DFT results

Tb₂Mo₃Si₄ (#14) by r²SCAN → CIE 1976 lightness 75, CIELAB a* 0.00, CIE b* 1, CIELAB chroma C* 1
Ba₂NiAuN (#123) by r²SCAN → plasma frequency 3.62 eV, RMS Fermi velocity 5.24 ×10⁵ m/s, ρλ 20.7 ×10⁻¹⁶ Ω m², smallest principal plasma frequency 3.18 eV, maximum plasma frequency 4.37 eV, ρλ along the most favorable axis 13.1 ×10⁻¹⁶ Ω m²
K₂PbP₄O₁₂ (#82) by r2SCAN shifted to the HSE06 gap → refractive index in the long-wavelength limit 1.63, clamped-ion dielectric permittivity ε(∞) 2.66, index of refraction at 589 nm 1.65, optical anisotropy Δn in the long-wavelength limit 0.020, optical birefringence at 589 nm 0.021, Abbe number 55
Ca₄AsP₂ (#122) by r²SCAN → magnitude of e²qQ/h at the As site 35.8 MHz, highest nuclear quadrupole resonance frequency of arsenic 17.9 MHz, electric field gradient Vzz at P 2.05 ×10²¹ V/m², P quadrupolar asymmetry parameter ηQ 0.74